K4Hf3Se14 in No. 15 | r2SCAN+rVV10 | shear modulus μ 12.3 GPa | Young modulus 31.2 GPa
LuCrC2 in Pnma | DFT (r2SCAN) | shear modulus μ 113.3 GPa | Young modulus 283 GPa
SiB3N3H4 in No. 5 | r2SCAN+rVV10 | shear modulus μ 43 GPa | Young modulus 107 GPa
CaHgOCl2 in No. 12 | r2SCAN+rVV10 | shear modulus μ 12.8 GPa | Young modulus 34.5 GPa
ScGaO3 in No. 161 | DFT (r2SCAN) | shear modulus μ 83 GPa | Young modulus 219 GPa
KIn2Sn2 in I4/mmm | DFT (r2SCAN) | shear modulus μ 10 GPa | Young modulus 27 GPa
BiTaO4 in No. 15 | DFT (r2SCAN) | shear modulus μ 70 GPa | Young modulus 174 GPa
Th5Si4Te3 in R3m | DFT (r2SCAN) | shear modulus μ 42 GPa | Young modulus 108 GPa
La2ZnSnO6 in No. 14 | DFT (r2SCAN) | shear modulus μ 61 GPa | Young modulus 162 GPa
rutile-type MnF2 | r2SCAN+U | shear modulus μ 30 GPa | Young modulus 81 GPa [measured: shear modulus 30.8 GPa (rutile, 298 K, Hill average from single-crystal elastic constants, ultrasonic pulse)]
CaSn in No. 63 | DFT (r2SCAN) | shear modulus μ 26 GPa | Young modulus 64 GPa
SrLaNi3CuP4 in No. 25 | DFT (r2SCAN) | shear modulus μ 39 GPa | Young modulus 92 GPa
Pt2CuZn in No. 225 | DFT (r2SCAN) | shear modulus μ 65 GPa | Young modulus 175 GPa
ZnAu2O4 in No. 14 | DFT (r2SCAN) | shear modulus μ 46 GPa | Young modulus 122 GPa
Yb2AlGe2 in P4/mbm | DFT (r2SCAN) | shear modulus μ 55 GPa | Young modulus 130 GPa
RbSrI3 in No. 148 | r2SCAN+rVV10 | shear modulus μ 3.2 GPa | Young modulus 8.8 GPa
KI5O13 in No. 5 | r2SCAN+rVV10 | shear modulus μ 14.8 GPa | Young modulus 37.7 GPa
Mo2FeB2 in No. 127 | DFT (r2SCAN) | shear modulus μ 186.5 GPa | Young modulus 460 GPa
La4O5Se in P-3m1 | DFT (r2SCAN) | shear modulus μ 45 GPa | Young modulus 119 GPa
BaSrTi2O6 in No. 160 | DFT (r2SCAN) | shear modulus μ 62 GPa | Young modulus 162 GPa
alpha-PbO2 in No. 60 | DFT (r2SCAN) | shear modulus μ 46 GPa | Young modulus 123 GPa
EuNbN2 in R-3m | DFT (r2SCAN) | shear modulus μ 129.5 GPa | Young modulus 322 GPa
BaPdF4 in No. 140 | DFT (r2SCAN) | shear modulus μ 14 GPa | Young modulus 38 GPa
ErB2C2 in P4/mbm | DFT (r2SCAN) | shear modulus μ 135 GPa | Young modulus 329 GPa